Calculated properties

r2SCAN meta-GGA predicts that CaSc4Se5 in C2/m has a N(E) within ~0.4 eV of E_F of 0.466 states/eV per atom.
DFT-LDA gives a neutral Mg vacancy (V_Mg) in MgScCu2Ga2 in P-3m1 (36-atom supercell) a N(E) within ~0.4 eV of E_F of 0.478 states/eV per atom.
r2SCAN meta-GGA gives the neutral In self-interstitial (In_i) in Sc6In2N in Fm-3m (36-atom supercell) a N(E) within ~0.4 eV of E_F of 0.867 states/eV per atom.
GGA-PBEsol predicts that CaZr5N6 in C2/m has a N(E) within ~0.4 eV of E_F of 0.266 states/eV per atom, a polycrystalline shear modulus in the Voigt-Reuss-Hill approximation of 166.0 GPa, a Young's modulus (Voigt–Reuss–Hill average) of 405.1 GPa, a Poisson's ratio from the Hill-averaged bulk and shear moduli of 0.220, a speed of sound (longitudinal, polycrystalline) of 8.326 km s⁻¹ and a S-wave velocity of the polycrystalline material of 4.989 km s⁻¹.
GGA-PBEsol predicts that Si substituting for Bi in La3CoBi in R-3m (1 in 7) has a N(E) within ~0.4 eV of E_F of 0.866 states/eV per atom.
HSE06 hybrid DFT predicts that MgZnRhO4 in Imma has a N(E) within ~0.4 eV of E_F of 0.003 states/eV per atom and a highest spin moment of any atom of 0.628 μ_B.
r²SCAN+SOC predicts that Ir2Zn2B in P4/mbm has a N(E) within ~0.4 eV of E_F of 0.324 states/eV per atom.
r²SCAN+rVV10 gives CaV2B6 in Immm a N(E) within ~0.4 eV of E_F of 0.289 states/eV per atom.
r²SCAN-L gives MgScPd4Ga2 in R-3m a N(E) within ~0.4 eV of E_F of 0.447 states/eV per atom.
HSE06 hybrid DFT gives AgCu15Al4 in P4/mmm a N(E) within ~0.4 eV of E_F of 0.243 states/eV per atom.
SG4 gives a Sn substitutional on Mg (Sn_Mg) in BaMg2Ag4 in I4/mmm (substitution level 1/8) a N(E) within ~0.4 eV of E_F of 0.394 states/eV per atom.
r2SCAN meta-GGA predicts that Hf5ZrP2As2 in Amm2 has a N(E) within ~0.4 eV of E_F of 0.485 states/eV per atom and a Hf3PAs–Zr3PAs mixing energy (Cmcm endmembers as reference) of 6.681 meV atom⁻¹.